DFT results

LaPd3S4 (211) surface in No. 223 by r2SCAN+rVV10 -> surface energy 1.0 J/m2